DFT results

Si(CH3)2(OH)(a) → Si(CH3)2(a) + OH(a) on the molybdenum (110) surface
functional: RPBE//rev-vdW-DF2
remark: not checked against measurements
energy of reaction with all species adsorbed separately: -0.09 eV

amorphous SiO2 with 4.1 OH/nm², reaction O-H* + Hf(NMe2)4 → O-Hf(NMe2)3* + HNMe2 (Hf(NMe2)4 = tetrakis(dimethylamido)hafnium) at a full inhibitor layer of acetic acid (bound by AcOH + OH* → C2H3O2* + H2O; 3.4 per nm²), 1.45 nm² supercell
functional: ωB97M-V//r2SCAN+rVV10
remark: not checked against measurements; one patch of a glass that a learned potential made; the slab has a lower form
reaction energy before product desorption, relative to the separated reactants: -1.55 eV
energy of the separated products relative to the separated reactants: -1.23 eV

uncovered Ru(0001) surface, reaction TiCl4 → TiCl3* + Cl* (dissociative adsorption), 1.01 nm² surface cell
functional: r2SCAN+rVV10
remark: not checked against measurements; other bonds change too
energy of reaction, from isolated reactants to product: -3.50 eV

the reaction Ni(iPr-amd)* → Ni(CH3CH(CH3)NC(CH3)NC(CH3)CH3)* + H* on Ni-terminated δ-Ni2Si(100) (axes b < a < c), iPr-amd: N,N'-diisopropylacetamidinate
functional: r2SCAN+rVV10//rev-vdW-DF2
remark: this method puts whole depositions too far uphill
energy of reaction with all species adsorbed separately: 0.09 eV